Computed values

MoSeS (No. 164), V_Se, under the most favorable growth conditions for the defect | r2SCAN+rVV10 with HSE06 band edges | E_form (EF at midgap): 1.67 eV